DFT results

When Mn2OCl2 (space group P-3m1) is calculated with DFT (r2SCAN), the mean atomic volume is 18 Å3/atom.
We ran DFT (r2SCAN) on Mn3SbN (space group P-4m2) and found that its K_0 is 82 GPa.
When Mn2CrF6 (space group P21/c) is calculated with r2SCAN+U, the mass density is 3.91 g cm⁻³ and the ΔE vs. competing phases is 22 meV atom⁻¹.
We ran r2SCAN+U on the iron vanadium oxide Fe2V4O13 (space group P2/m) and found that its mass density is 2.37 g cm⁻³. As measured, Fe2V4O13 (phase not stated) has a density of 3.12 g/cm³ (crystalline phase).
When the lithium cerium nitride Li2CeN2 (space group P-3m1) is calculated with hybrid DFT (HSE06), the calculated E_g (direct) is 2.80 eV.
When the rubidium cobalt oxide RbCo4O8 (space group P63/mmc) is calculated with DFT (r2SCAN) (remark: the magnetic order is undecided), the maximum local magnetic moment is 0.90 μ_B, the spontaneous magnetization is 0.06 T, the Fermi-level spin polarization magnitude is 100 % and the lowest energy among non-FM spin configurations, referenced to FM is -11 meV per magnetic atom.
When the potassium nitride KN3 (space group R-3m) is calculated with r2SCAN, of the electrons alone, the real part of the refractive index is 1.463 and the refractive index anisotropy (Δn) is 0.358. In the lab, KN3 (I4/mcm) shows a size of the birefringence of 0.14 (at 589 nm, approximate value).
We ran r2SCAN+U on Li2MnSiO4 (space group Pm) and found that its maximum local magnetic moment is 4.00 μ_B, its spontaneous magnetization is 0.00 T and its lowest energy among non-FM spin configurations, referenced to FM is -71 meV per magnetic atom.
When UTa2N2 (space group R-3m) is calculated with DFT (r2SCAN), the mass density is 15.16 g cm⁻³, the ΔE vs. competing phases is -6 meV atom⁻¹, the cohesive energy per atom is 7.42 eV atom⁻¹ and the DOS(E_F) is 0.40 per eV per atom.
When Cs2VS3 (space group Cmcm) is calculated with r2SCAN+rVV10, the ΔE_f is -1.4 eV atom⁻¹.
When the yttrium osmium oxide YOsO4 (space group P2/c) is calculated with DFT (r2SCAN), the maximum local magnetic moment is 1.15 μ_B, the spontaneous magnetization is 0.00 T and the lowest energy among non-FM spin configurations, referenced to FM is -205 meV per magnetic atom.
We ran r2SCAN+rVV10 on ordered KTa0.5Nb0.5Se3 (space group Cm) and found that its calculated VBM–CBM gap is 0.0 eV.
When GdScMg6 (space group Fm-3m) is calculated with DFT (r2SCAN), the ΔE_f is -0.1 eV atom⁻¹.
We ran DFT (r2SCAN) on ReO2 (space group P21/c) and found that its mass density is 11.53 g cm⁻³, its ΔE vs. competing phases is 90 meV atom⁻¹, its cohesive energy per atom is 5.96 eV atom⁻¹ and its DOS(E_F) is 0.40 per eV per atom. As measured, ReO2 (phase not stated) has a density of 11.4 g/cm³ (298 K).
When Li4EuYbO4 (space group P-3m1) is calculated with DFT (r2SCAN), the total magnetic moment per atom is 0.7 μB per atom.
When ScMnCo intermetallic (space group Imma) is calculated with DFT (r2SCAN), the mass density is 5.85 g cm⁻³, the cohesive energy per atom is 4.23 eV atom⁻¹ and the DOS(E_F) is 0.56 per eV per atom.
When the nickel manganese selenide Ni2MnSe3 (space group P-6m2) is calculated with r2SCAN+rVV10, the total magnetic moment per atom is 0.0 μB per atom.
We ran DFT (r2SCAN) on Zr6AlSi (space group Pm-3) and found that its mean atomic volume is 21 Å3/atom.
We ran DFT (r2SCAN) on the manganese palladium arsenide MnPdAs (space group P4/nmm) and found that its mass density is 8.03 g cm⁻³, its cohesive energy per atom is 3.82 eV atom⁻¹ and its DOS(E_F) is 0.286 per eV per atom.
When Li5Cu2Al intermetallic (space group P-4m2) (no spin) is calculated with DFT (PBE), the mass density is 2.53 g cm⁻³, the cohesive energy per atom is 2.41 eV atom⁻¹ and the DOS(E_F) is 0.38 per eV per atom.
We ran G0W0 with spin-orbit coupling on BaHF3 (space group P21/m) and found that its calculated VBM–CBM gap is 11.5 eV.
We ran DFT (r2SCAN) on CoBe4Ga (space group F-43m) and found that its modulus of elasticity in shear is 152 GPa and its modulus of elasticity is 347 GPa.
We ran hybrid DFT (HSE06) on ErSbTe3 (space group R3m) (remark: 4f levels left out) and found that its calculated VBM–CBM gap is 1.1 eV.
We ran DFT (PBE) on the thulium iridium platinum boride TmIrPt2B (space group P4mm) (remark: 4f moments left out) and found that its total magnetic moment per atom is 0.0 μB per atom.